Relaxed structures from a DFT study of Pb on Zn's site in ZnS (F-43m)

They can include metastable forms and reference structures, such as a clean host or a free molecule. Learned potentials proposed many of the starting structures, and made any amorphous part.

A periodic cell (PbS108Zn107), relaxed in HSE06:
216
Lattice="0 16.1704 0 -16.1704 0 0 0 0 16.1704" pbc="T T T"
Zn -10.781 0 0
Zn -5.39 0 0
Zn -8.085 2.696 0
Zn -13.4 2.771 0
Zn -2.772 2.772 0.001
Zn -5.424 5.424 0.008
Zn 0 5.389 0
Zn -13.474 8.085 0
Zn -8.085 8.086 0
Zn -2.696 8.085 0
Zn -10.747 10.747 0.008
Zn 0 10.78 0
Zn -13.399 13.398 0.001
Zn -2.77 13.401 -0.001
Zn -8.085 13.475 0
S -9.434 1.348 1.348
S -14.822 6.736 1.348
S -1.348 9.434 1.348
S -6.736 14.823 1.348
S -4.044 1.352 1.351
S -6.744 4.046 1.351
S -1.352 4.044 1.352
S -12.069 4.101 1.36
S -4.046 6.744 1.351
S -9.418 6.752 1.357
S -12.124 9.427 1.351
S -6.751 9.419 1.357
S -14.819 12.126 1.351
S -9.427 12.124 1.351
S -4.099 12.071 1.36
S -12.127 14.819 1.352
S -14.592 1.578 1.58
S -1.573 14.597 1.573
Zn -8.085 0 2.696
Zn -10.769 2.703 2.703
Zn -5.397 2.699 2.699
Zn -13.467 5.401 2.703
Zn -8.084 5.393 2.702
Zn -2.699 5.397 2.699
Zn -10.777 8.086 2.702
Zn -5.393 8.084 2.702
Zn 0 8.085 2.696
Zn -13.471 10.773 2.699
Zn -8.086 10.777 2.702
Zn -2.703 10.77 2.702
Zn -10.773 13.471 2.699
Zn -5.401 13.468 2.702
Zn -13.399 -0.001 2.772
Zn -2.77 0.002 2.77
Zn -0.001 2.772 2.772
Zn 0.001 13.401 2.77
S -6.744 1.351 4.046
S -1.351 1.352 4.044
S -4.044 4.044 4.044
S -6.737 6.738 4.047
S -1.351 6.744 4.046
S -14.819 9.427 4.046
S -9.432 9.433 4.047
S -12.127 12.127 4.044
S -14.819 14.819 4.044
S -9.427 14.819 4.046
S -12.069 1.361 4.101
S -14.81 4.101 4.101
S -9.425 4.051 4.051
S -12.119 6.745 4.051
S -4.05 9.426 4.05
S -6.744 12.12 4.05
S -1.36 12.071 4.099
S -4.099 14.811 4.099
Zn -5.423 0.008 5.423
Zn 0 0 5.39
Zn -13.467 2.703 5.401
Zn -8.084 2.702 5.393
Zn -2.699 2.699 5.397
Zn -10.776 5.395 5.394
Zn -5.391 5.391 5.391
Zn -0.008 5.424 5.424
Zn -13.468 8.086 5.393
Zn -8.085 8.085 5.393
Zn -2.702 8.084 5.393
Zn -16.162 10.748 5.423
Zn -10.779 10.779 5.391
Zn -5.394 10.776 5.394
Zn -13.471 13.471 5.397
Zn -8.086 13.469 5.393
Zn -2.703 13.468 5.401
Zn -10.747 16.162 5.424
S -14.822 1.348 6.736
S -4.046 1.351 6.743
S -6.738 4.048 6.738
S -1.351 4.046 6.743
S -12.119 4.051 6.745
S -9.43 6.74 6.74
S -4.047 6.738 6.737
S -12.123 9.433 6.738
S -6.74 9.431 6.74
S -14.819 12.124 6.743
S -9.432 12.123 6.737
S -4.05 12.12 6.744
S -12.124 14.819 6.743
S -1.348 14.823 6.736
S -9.418 1.357 6.752
S -14.813 6.752 6.752
S -1.357 9.419 6.751
S -6.751 14.814 6.751
Zn -13.474 0 8.085
Zn -8.085 0 8.085
Zn -2.696 0 8.085
Zn -10.777 2.702 8.086
Zn -5.393 2.702 8.084
Zn 0 2.696 8.085
Zn -13.468 5.393 8.086
Zn -8.085 5.393 8.085
Zn -2.702 5.393 8.084
Zn -10.778 8.085 8.085
Zn -5.393 8.085 8.085
Zn 0 8.086 8.085
Zn -13.468 10.777 8.084
Zn -8.085 10.778 8.085
Zn -2.702 10.777 8.086
Zn -10.777 13.468 8.084
Zn -5.393 13.469 8.086
Zn 0 13.474 8.085
S -1.348 1.348 9.434
S -12.124 1.351 9.427
S -6.752 1.357 9.418
S -14.819 4.046 9.427
S -9.433 4.048 9.433
S -4.051 4.051 9.425
S -12.123 6.738 9.433
S -6.74 6.74 9.43
S -1.357 6.752 9.418
S -14.813 9.418 9.418
S -9.43 9.43 9.43
S -4.047 9.433 9.432
S -12.119 12.12 9.425
S -6.737 12.123 9.432
S -1.351 12.124 9.427
S -14.822 14.823 9.434
S -9.418 14.814 9.418
S -4.046 14.819 9.427
Zn -10.746 0.008 10.746
Zn -16.162 5.424 10.746
Zn -0.008 10.747 10.746
Zn -5.424 16.162 10.747
Zn 0 0 10.781
Zn -13.472 2.699 10.774
Zn -8.086 2.702 10.777
Zn -2.703 2.703 10.769
Zn -10.779 5.391 10.779
Zn -5.394 5.395 10.776
Zn -13.468 8.084 10.777
Zn -8.085 8.085 10.778
Zn -2.702 8.086 10.777
Zn -10.776 10.776 10.776
Zn -5.391 10.779 10.779
Zn -13.467 13.467 10.769
Zn -8.084 13.468 10.777
Zn -2.699 13.471 10.773
S -14.819 1.351 12.127
S -9.427 1.351 12.124
S -4.101 1.361 12.069
S -12.127 4.043 12.127
S -6.745 4.051 12.119
S -1.36 4.101 12.069
S -14.819 6.744 12.124
S -9.433 6.738 12.123
S -4.051 6.745 12.119
S -12.119 9.426 12.119
S -6.738 9.433 12.123
S -1.351 9.427 12.124
S -14.81 12.07 12.069
S -9.425 12.12 12.119
S -4.044 12.127 12.127
S -12.069 14.81 12.069
S -6.744 14.819 12.124
S -1.352 14.819 12.127
Zn -13.4 0 13.399
Zn -2.772 -0.001 13.399
Zn 0 2.771 13.4
Zn -0.001 13.398 13.399
Zn -8.085 0 13.474
Zn -10.774 2.699 13.472
Zn -5.401 2.703 13.467
Zn -13.472 5.397 13.472
Zn -8.086 5.393 13.468
Zn -2.703 5.401 13.467
Zn -10.777 8.084 13.468
Zn -5.393 8.086 13.468
Zn 0 8.085 13.474
Zn -13.467 10.769 13.467
Zn -8.084 10.777 13.468
Zn -2.699 10.773 13.471
Zn -10.769 13.467 13.467
Zn -5.397 13.471 13.471
S -1.58 1.578 14.592
S -14.592 14.59 14.592
S -6.736 1.348 14.822
S -12.127 1.351 14.819
S -14.819 4.043 14.819
S -9.427 4.046 14.819
S -4.101 4.101 14.81
S -12.124 6.744 14.819
S -1.348 6.736 14.822
S -6.752 6.752 14.813
S -14.822 9.434 14.822
S -9.418 9.418 14.813
S -4.046 9.427 14.819
S -12.069 12.07 14.81
S -6.744 12.124 14.819
S -1.351 12.126 14.818
S -9.434 14.823 14.822
S -4.044 14.819 14.818
Pb -16.166 0.004 16.166
Zn -10.747 5.424 16.162
Zn -5.423 10.748 16.162

A periodic cell (PbS108Zn107, charge +1, net moment 1 μB), relaxed in HSE06:
216
Lattice="0 16.1704 0 -16.1704 0 0 0 0 16.1704" pbc="T T T"
Zn -10.805 0.006 0.025
Zn -5.39 0 0.015
Zn -13.474 2.701 0.005
Zn -8.095 2.705 0.014
Zn -2.688 2.702 0.019
Zn -16.166 5.395 0.005
Zn -10.783 5.393 0.003
Zn -5.396 5.415 0.025
Zn -13.475 8.085 0.003
Zn -8.091 8.084 0.005
Zn -2.689 8.087 0.005
Zn -16.168 10.777 0.003
Zn -10.785 10.775 0.005
Zn -5.384 10.755 0.025
Zn -13.477 13.47 0.005
Zn -8.093 13.468 0.019
Zn -2.685 13.465 0.014
Zn -16.146 16.165 0.025
S -4.042 1.349 1.349
S -12.128 4.046 1.347
S -14.821 6.739 1.349
S -9.436 6.738 1.348
S -12.13 9.431 1.349
S -1.344 9.433 1.347
S -14.823 12.124 1.347
S -6.739 14.822 1.349
S -9.436 1.349 1.351
S -14.814 1.354 1.356
S -6.738 4.046 1.351
S -1.341 4.049 1.354
S -4.036 6.747 1.356
S -6.744 9.424 1.356
S -9.439 12.121 1.354
S -4.042 12.125 1.351
S -12.137 14.816 1.356
S -1.345 14.822 1.351
Zn -13.475 0 2.695
Zn -8.089 0 2.695
Zn -2.691 0 2.695
Zn -16.166 2.701 2.696
Zn -10.785 2.701 2.694
Zn -5.39 2.699 2.695
Zn -13.475 5.393 2.695
Zn -8.091 5.395 2.694
Zn -2.689 5.395 2.696
Zn -16.168 8.085 2.695
Zn -10.783 8.085 2.695
Zn -5.39 8.085 2.695
Zn -13.475 10.777 2.695
Zn -8.091 10.776 2.697
Zn -2.689 10.776 2.694
Zn -16.166 13.47 2.694
Zn -10.785 13.47 2.697
Zn -5.39 13.471 2.695
S -6.738 1.349 4.041
S -1.344 1.349 4.039
S -12.136 1.354 4.034
S -14.823 4.046 4.042
S -9.439 4.049 4.036
S -4.041 4.046 4.039
S -12.129 6.739 4.041
S -6.744 6.746 4.034
S -1.344 6.738 4.042
S -14.821 9.431 4.041
S -9.436 9.433 4.043
S -4.036 9.424 4.034
S -12.128 12.124 4.043
S -6.739 12.125 4.039
S -1.341 12.122 4.036
S -14.814 14.816 4.034
S -9.436 14.822 4.039
S -4.042 14.822 4.041
Zn -16.146 0.006 5.365
Zn -5.39 0 5.375
Zn -13.477 2.701 5.386
Zn -8.092 2.702 5.371
Zn -2.685 2.705 5.376
Zn -16.167 5.393 5.387
Zn -10.785 5.395 5.385
Zn -5.384 5.415 5.365
Zn -13.475 8.085 5.387
Zn -8.091 8.087 5.386
Zn -2.689 8.084 5.385
Zn -16.166 10.776 5.385
Zn -10.783 10.777 5.387
Zn -5.396 10.755 5.365
Zn -13.474 13.47 5.386
Zn -8.095 13.465 5.376
Zn -2.688 13.468 5.371
Zn -10.805 16.165 5.365
S -14.819 1.349 6.735
S -4.041 1.35 6.73
S -9.469 1.362 6.702
S -12.134 4.049 6.731
S -1.347 4.043 6.737
S -6.752 4.079 6.701
S -14.823 6.738 6.734
S -9.439 6.744 6.731
S -4.041 6.741 6.735
S -12.128 9.433 6.734
S -6.739 9.429 6.735
S -1.341 9.427 6.731
S -14.817 12.122 6.731
S -9.433 12.128 6.737
S -4.028 12.092 6.701
S -12.131 14.822 6.735
S -6.739 14.821 6.731
S -1.311 14.809 6.701
Zn -2.614 0.03 8.004
Zn -5.36 2.776 8.004
Zn -5.42 13.395 8.004
Zn -8.166 16.141 8.005
Zn -13.475 0 8.081
Zn -16.156 2.705 8.075
Zn -10.799 2.702 8.078
Zn -13.477 5.395 8.08
Zn -8.092 5.409 8.078
Zn -2.685 5.405 8.075
Zn -16.166 8.084 8.08
Zn -10.785 8.087 8.08
Zn -5.39 8.085 8.081
Zn -13.474 10.776 8.08
Zn -8.095 10.766 8.075
Zn -2.688 10.761 8.078
Zn -16.152 13.468 8.078
Zn -10.795 13.465 8.075
S -6.901 1.512 9.268
S -3.878 14.659 9.268
S -12.129 1.349 9.432
S -1.34 1.349 9.431
S -14.819 4.046 9.432
S -4.041 4.05 9.431
S -9.469 4.079 9.418
S -12.136 6.746 9.426
S -6.739 6.739 9.432
S -1.344 6.741 9.432
S -14.814 9.424 9.426
S -9.436 9.429 9.432
S -4.042 9.431 9.432
S -12.131 12.125 9.432
S -6.739 12.121 9.431
S -1.311 12.092 9.418
S -14.821 14.822 9.432
S -9.44 14.821 9.431
Zn -16.155 0 10.78
Zn -10.796 0 10.78
Zn -13.475 2.699 10.78
Zn -8.166 2.776 10.81
Zn -2.614 2.776 10.75
Zn -16.146 5.415 10.774
Zn -10.805 5.415 10.786
Zn -5.39 5.405 10.78
Zn -13.475 8.085 10.78
Zn -8.089 8.085 10.78
Zn -2.691 8.085 10.78
Zn -16.146 10.755 10.786
Zn -10.805 10.755 10.774
Zn -5.39 10.765 10.78
Zn -8.167 13.394 10.751
Zn -2.614 13.395 10.81
Zn -13.475 13.471 10.78
Pb -5.391 16.169 10.782
S -14.821 1.349 12.129
S -9.44 1.349 12.13
S -12.131 4.046 12.129
S -6.739 4.05 12.13
S -1.311 4.079 12.142
S -14.814 6.746 12.134
S -9.436 6.741 12.129
S -4.042 6.739 12.129
S -12.137 9.424 12.134
S -6.739 9.431 12.129
S -1.345 9.429 12.129
S -14.819 12.125 12.129
S -9.469 12.091 12.142
S -4.041 12.121 12.129
S -12.129 14.822 12.129
S -1.341 14.821 12.129
S -3.878 1.512 12.292
S -6.904 14.657 12.294
Zn -13.475 0 13.479
Zn -16.152 2.702 13.483
Zn -10.795 2.705 13.485
Zn -13.474 5.395 13.481
Zn -8.095 5.404 13.485
Zn -2.688 5.409 13.483
Zn -16.166 8.087 13.481
Zn -10.785 8.084 13.481
Zn -5.39 8.085 13.479
Zn -13.477 10.776 13.481
Zn -8.093 10.761 13.483
Zn -2.685 10.766 13.485
Zn -16.156 13.465 13.485
Zn -10.799 13.468 13.483
Zn -8.167 0.03 13.557
Zn -5.419 2.776 13.556
Zn -5.36 13.394 13.557
Zn -2.614 16.141 13.556
S -12.131 1.349 14.826
S -6.739 1.349 14.83
S -14.817 4.049 14.829
S -9.433 4.043 14.823
S -12.128 6.738 14.826
S -6.739 6.741 14.826
S -1.341 6.744 14.829
S -14.823 9.433 14.826
S -9.439 9.426 14.829
S -4.042 9.429 14.826
S -12.134 12.121 14.829
S -1.347 12.128 14.823
S -14.819 14.822 14.826
S -4.041 14.821 14.83
S -1.311 1.362 14.859
S -4.028 4.079 14.859
S -6.752 12.091 14.859
S -9.469 14.808 14.859

A periodic cell (PbS108Zn107, charge +2), relaxed in HSE06:
216
Lattice="0 16.1704 0 -16.1704 0 0 0 0 16.1704" pbc="T T T"
Zn -10.747 0 0
Zn -5.424 0 0
Pb -0.002 -0.001 0.002
Zn -8.085 2.703 0
Zn -5.408 5.408 0.003
Zn 0 5.424 0
Zn -13.468 8.085 0
Zn -8.085 8.085 0
Zn -2.703 8.085 0
Zn 0 10.747 0
Zn -10.763 10.762 0.003
Zn -8.085 13.468 0
Zn -2.785 2.785 0.065
Zn -13.385 13.385 0.065
S -9.427 1.35 1.349
S -4.058 1.347 1.347
S -6.739 4.046 1.346
S -1.347 4.058 1.347
S -14.821 6.743 1.349
S -4.046 6.74 1.346
S -12.124 9.431 1.346
S -1.349 9.428 1.35
S -14.823 12.113 1.347
S -9.431 12.125 1.346
S -12.112 14.823 1.347
S -6.743 14.821 1.35
S -14.733 1.438 1.436
S -12.113 4.058 1.362
S -9.429 6.742 1.352
S -6.742 9.429 1.352
S -4.058 12.112 1.363
S -1.439 14.731 1.439
Zn -8.085 0 2.703
Zn -10.756 2.701 2.701
Zn -5.414 2.712 2.713
Zn -13.469 5.415 2.701
Zn -8.084 5.396 2.7
Zn -2.713 5.414 2.713
Zn -10.774 8.086 2.7
Zn -5.397 8.084 2.7
Zn 0 8.085 2.703
Zn -13.458 10.756 2.713
Zn -8.087 10.774 2.7
Zn -2.701 10.755 2.702
Zn -10.756 13.458 2.713
Zn -5.415 13.469 2.702
Zn -2.786 0.065 2.786
Zn -0.065 2.785 2.785
Zn -16.105 13.384 2.786
Zn -13.385 16.105 2.785
S -6.739 1.346 4.046
S -9.428 4.047 4.047
S -4.042 4.043 4.043
S -12.124 6.742 4.047
S -6.738 6.738 4.045
S -1.346 6.74 4.046
S -14.824 9.431 4.046
S -9.433 9.433 4.045
S -4.047 9.428 4.047
S -12.128 12.128 4.043
S -6.742 12.123 4.047
S -9.431 14.824 4.046
S -1.347 1.347 4.058
S -12.113 1.363 4.058
S -14.808 4.058 4.058
S -1.363 12.112 4.058
S -14.823 14.823 4.058
S -4.058 14.807 4.058
Zn -5.408 0.003 5.408
Zn 0 0 5.424
Zn -13.469 2.701 5.415
Zn -8.084 2.7 5.396
Zn -2.712 2.712 5.415
Zn -10.775 5.395 5.395
Zn -5.395 5.395 5.395
Zn -0.003 5.408 5.408
Zn -13.47 8.086 5.396
Zn -8.085 8.085 5.394
Zn -2.7 8.084 5.397
Zn -16.167 10.762 5.408
Zn -10.775 10.775 5.395
Zn -5.395 10.775 5.396
Zn -13.458 13.458 5.415
Zn -8.087 13.47 5.397
Zn -2.701 13.469 5.415
Zn -10.763 16.167 5.408
S -14.821 1.349 6.743
S -4.046 1.346 6.74
S -9.429 1.351 6.741
S -12.124 4.047 6.742
S -6.738 4.045 6.738
S -1.346 4.046 6.74
S -14.819 6.742 6.742
S -9.432 6.739 6.739
S -4.045 6.738 6.738
S -12.126 9.433 6.738
S -6.739 9.432 6.739
S -1.352 9.429 6.742
S -14.824 12.125 6.74
S -9.433 12.126 6.738
S -4.047 12.123 6.742
S -12.124 14.824 6.74
S -6.742 14.819 6.742
S -1.349 14.821 6.743
Zn -13.468 0 8.085
Zn -8.085 0 8.085
Zn -2.703 0 8.085
Zn -10.774 2.7 8.086
Zn -5.396 2.7 8.084
Zn 0 2.703 8.085
Zn -13.47 5.397 8.086
Zn -8.085 5.394 8.085
Zn -2.7 5.396 8.084
Zn -10.777 8.085 8.085
Zn -5.394 8.085 8.085
Zn 0 8.085 8.085
Zn -13.47 10.774 8.084
Zn -8.085 10.777 8.085
Zn -2.7 10.774 8.087
Zn -10.774 13.47 8.084
Zn -5.396 13.47 8.087
Zn 0 13.468 8.085
S -12.124 1.346 9.431
S -1.349 1.35 9.428
S -6.741 1.351 9.429
S -14.824 4.046 9.431
S -9.432 4.045 9.433
S -4.047 4.047 9.428
S -12.126 6.738 9.433
S -6.739 6.739 9.432
S -1.351 6.742 9.429
S -14.819 9.429 9.429
S -9.432 9.432 9.432
S -4.045 9.433 9.433
S -12.124 12.124 9.428
S -6.738 12.126 9.433
S -1.346 12.125 9.431
S -14.821 14.821 9.428
S -9.429 14.819 9.429
S -4.046 14.824 9.431
Zn 0 0 10.747
Zn -10.763 0.004 10.763
Zn -13.457 2.713 10.756
Zn -8.086 2.7 10.774
Zn -2.701 2.701 10.756
Zn -16.167 5.408 10.763
Zn -10.775 5.396 10.775
Zn -5.395 5.395 10.775
Zn -13.47 8.084 10.774
Zn -8.085 8.085 10.777
Zn -2.7 8.086 10.774
Zn -10.775 10.775 10.775
Zn -5.395 10.775 10.775
Zn -0.003 10.762 10.763
Zn -13.469 13.469 10.756
Zn -8.084 13.47 10.774
Zn -2.712 13.458 10.756
Zn -5.408 16.167 10.763
S -14.822 1.348 12.112
S -9.43 1.346 12.124
S -4.057 1.363 12.113
S -12.127 4.043 12.128
S -6.742 4.047 12.124
S -1.362 4.058 12.113
S -14.824 6.74 12.124
S -9.432 6.738 12.126
S -4.047 6.742 12.124
S -12.124 9.429 12.124
S -6.738 9.433 12.126
S -1.346 9.431 12.125
S -14.808 12.113 12.113
S -9.428 12.124 12.124
S -4.042 12.128 12.128
S -12.113 14.808 12.113
S -6.739 14.824 12.125
S -1.347 14.823 12.112
Zn -13.385 0.066 13.385
Zn -16.104 2.785 13.385
Zn -0.065 13.385 13.386
Zn -2.785 16.105 13.385
Zn -8.085 0 13.468
Zn -10.755 2.713 13.458
Zn -5.414 2.701 13.469
Zn -13.458 5.415 13.458
Zn -8.086 5.397 13.47
Zn -2.701 5.415 13.47
Zn -10.774 8.084 13.47
Zn -5.396 8.086 13.47
Zn 0 8.085 13.468
Zn -13.469 10.756 13.469
Zn -8.084 10.774 13.47
Zn -2.712 10.756 13.458
Zn -10.756 13.469 13.469
Zn -5.414 13.458 13.458
S -1.436 1.438 14.733
S -14.733 14.735 14.733
S -12.112 1.348 14.823
S -6.743 1.349 14.821
S -9.43 4.046 14.824
S -14.823 4.059 14.823
S -4.057 4.058 14.808
S -12.124 6.74 14.824
S -6.741 6.742 14.819
S -1.349 6.743 14.821
S -14.821 9.428 14.821
S -9.429 9.429 14.819
S -4.046 9.431 14.824
S -12.113 12.113 14.808
S -6.739 12.125 14.824
S -1.347 12.113 14.823
S -9.427 14.821 14.821
S -4.058 14.823 14.823
Zn -13.385 2.785 16.105
Zn -2.786 13.384 16.105
Zn -10.763 5.408 16.167
Zn -5.408 10.762 16.167

A periodic cell (PbS108Zn107, charge +2), relaxed in HSE06:
216
Lattice="0 16.1704 0 -16.1704 0 0 0 0 16.1704" pbc="T T T"
Zn -10.798 0.003 0.018
Zn -5.39 0 0.033
Zn -13.474 2.7 0.006
Zn -8.103 2.712 0.024
Zn -2.689 2.701 0.024
Zn -16.165 5.395 0.005
Zn -10.786 5.395 0.005
Zn -5.394 5.408 0.018
Zn -13.475 8.085 0.003
Zn -8.091 8.084 0.006
Zn -2.69 8.086 0.006
Zn -16.165 10.775 0.005
Zn -10.786 10.775 0.005
Zn -5.387 10.762 0.018
Zn -13.477 13.47 0.006
Zn -8.092 13.469 0.025
Zn -2.678 13.458 0.024
Zn -16.153 16.167 0.018
S -9.436 1.346 1.349
S -12.128 4.045 1.347
S -6.736 4.046 1.349
S -14.822 6.739 1.348
S -9.435 6.738 1.348
S -12.129 9.432 1.349
S -1.346 9.433 1.347
S -14.823 12.126 1.347
S -4.044 12.125 1.349
S -1.344 14.824 1.349
S -4.041 1.349 1.352
S -14.819 1.351 1.351
S -1.343 4.047 1.352
S -4.039 6.742 1.351
S -6.742 9.429 1.352
S -9.437 12.124 1.352
S -12.132 14.819 1.352
S -6.74 14.821 1.352
Zn -13.476 0 2.695
Zn -8.093 0 2.695
Zn -2.688 0 2.695
Zn -16.164 2.7 2.696
Zn -10.787 2.7 2.694
Zn -5.39 2.703 2.695
Zn -13.475 5.394 2.695
Zn -8.09 5.396 2.694
Zn -2.69 5.397 2.696
Zn -16.167 8.085 2.695
Zn -10.784 8.085 2.695
Zn -5.39 8.085 2.695
Zn -13.476 10.777 2.695
Zn -8.091 10.774 2.696
Zn -2.69 10.774 2.694
Zn -16.164 13.47 2.694
Zn -10.787 13.47 2.696
Zn -5.39 13.468 2.695
S -6.739 1.35 4.037
S -1.344 1.346 4.04
S -12.132 1.351 4.038
S -14.823 4.045 4.042
S -9.437 4.047 4.038
S -4.044 4.046 4.04
S -12.129 6.739 4.041
S -6.742 6.742 4.039
S -1.345 6.738 4.042
S -14.822 9.432 4.041
S -9.435 9.433 4.043
S -4.039 9.429 4.038
S -12.128 12.126 4.043
S -6.736 12.125 4.041
S -1.344 12.124 4.038
S -14.819 14.819 4.039
S -9.436 14.824 4.04
S -4.041 14.821 4.037
Zn -16.153 0.004 5.372
Zn -5.39 0 5.356
Zn -13.476 2.7 5.384
Zn -8.091 2.701 5.366
Zn -2.677 2.713 5.365
Zn -16.165 5.396 5.385
Zn -10.785 5.395 5.385
Zn -5.387 5.408 5.372
Zn -13.475 8.085 5.386
Zn -8.09 8.086 5.384
Zn -2.69 8.084 5.384
Zn -16.165 10.775 5.385
Zn -10.786 10.775 5.385
Zn -5.394 10.763 5.372
Zn -13.474 13.47 5.384
Zn -8.103 13.458 5.366
Zn -2.689 13.469 5.366
Zn -10.798 16.167 5.372
S -14.821 1.346 6.734
S -4.042 1.348 6.721
S -9.448 1.362 6.722
S -12.132 4.047 6.733
S -1.347 4.043 6.737
S -6.752 4.058 6.722
S -14.823 6.738 6.735
S -9.437 6.742 6.733
S -4.044 6.74 6.734
S -12.128 9.433 6.735
S -6.736 9.431 6.734
S -1.343 9.429 6.733
S -14.819 12.124 6.733
S -9.433 12.128 6.737
S -4.028 12.113 6.722
S -12.13 14.824 6.734
S -6.737 14.823 6.722
S -1.333 14.808 6.723
Zn -2.605 0.066 7.995
Zn -5.324 2.785 7.995
Zn -5.455 13.385 7.995
Zn -8.175 16.105 7.995
Zn -13.475 0 8.077
Zn -16.146 2.713 8.067
Zn -10.805 2.701 8.079
Zn -13.476 5.397 8.08
Zn -8.091 5.415 8.079
Zn -2.677 5.415 8.067
Zn -16.164 8.084 8.08
Zn -10.787 8.086 8.08
Zn -5.39 8.085 8.077
Zn -13.474 10.774 8.08
Zn -8.103 10.756 8.068
Zn -2.689 10.756 8.079
Zn -16.146 13.469 8.079
Zn -10.805 13.458 8.068
S -6.826 1.438 9.343
S -3.953 14.735 9.343
S -12.133 1.349 9.431
S -1.331 1.348 9.432
S -14.821 4.046 9.434
S -9.448 4.058 9.418
S -4.042 4.059 9.432
S -12.132 6.742 9.429
S -6.739 6.743 9.431
S -1.344 6.74 9.434
S -14.819 9.429 9.429
S -9.436 9.431 9.434
S -4.041 9.428 9.431
S -12.13 12.125 9.434
S -6.738 12.112 9.433
S -1.332 12.113 9.418
S -14.818 14.821 9.431
S -9.448 14.823 9.433
Zn -2.605 2.785 10.714
Zn -8.177 13.384 10.715
Zn -16.137 0 10.78
Zn -10.814 0 10.78
Zn -13.475 2.703 10.78
Zn -8.175 2.785 10.845
Zn -16.153 5.408 10.777
Zn -10.798 5.408 10.783
Zn -5.39 5.424 10.78
Zn -13.476 8.085 10.78
Zn -8.093 8.085 10.78
Zn -2.688 8.085 10.78
Zn -5.39 10.747 10.78
Zn -16.153 10.762 10.784
Zn -10.799 10.762 10.777
Zn -2.605 13.385 10.845
Zn -13.475 13.468 10.78
Pb -5.392 16.169 10.782
S -14.818 1.35 12.129
S -9.448 1.347 12.127
S -12.13 4.046 12.126
S -6.737 4.058 12.127
S -1.333 4.058 12.142
S -14.819 6.742 12.132
S -9.436 6.74 12.126
S -4.041 6.743 12.129
S -12.132 9.429 12.132
S -6.74 9.428 12.13
S -1.344 9.431 12.126
S -14.821 12.125 12.126
S -9.449 12.112 12.143
S -4.043 12.112 12.127
S -12.133 14.821 12.129
S -1.332 14.823 12.127
S -3.953 1.437 12.216
S -6.829 14.731 12.219
Zn -13.475 0 13.483
Zn -16.146 2.701 13.481
Zn -10.805 2.712 13.493
Zn -13.474 5.396 13.48
Zn -8.103 5.414 13.493
Zn -2.689 5.415 13.481
Zn -16.164 8.086 13.48
Zn -10.787 8.084 13.481
Zn -5.39 8.085 13.483
Zn -13.477 10.774 13.48
Zn -8.092 10.755 13.482
Zn -2.678 10.756 13.493
Zn -16.146 13.458 13.493
Zn -10.806 13.469 13.482
Zn -8.176 0.065 13.566
Zn -5.455 2.785 13.565
Zn -5.325 13.384 13.566
Zn -2.605 16.105 13.565
S -12.13 1.346 14.826
S -6.737 1.347 14.838
S -1.332 1.362 14.838
S -14.819 4.047 14.827
S -9.433 4.043 14.823
S -4.028 4.058 14.838
S -12.128 6.738 14.825
S -6.736 6.74 14.826
S -1.344 6.742 14.827
S -14.823 9.433 14.825
S -9.437 9.428 14.827
S -4.044 9.431 14.826
S -12.133 12.123 14.827
S -6.753 12.112 14.838
S -1.348 12.128 14.823
S -14.821 14.824 14.826
S -9.448 14.807 14.838
S -4.043 14.823 14.838
